DFT results

1. clean a-InGaZnO4 slab, surface In atom (bonded to 4 O, and to N of the adsorbate; 1.1 Å below the adsorbate-free surface's top heavy atom) beside intact adsorbed Hf(NMe2)4, coverage 0.86 × 10¹⁴ cm⁻²: PBEsol ΔSCF on r2SCAN+rVV10 geometries (remark: its lab check passed, but had no case like this; one small patch, and a learned potential made the glass; partly dissociated, with a bond stretched by over 18%) ΔBE(In 3d5/2) vs. the substrate peak -0.17 eV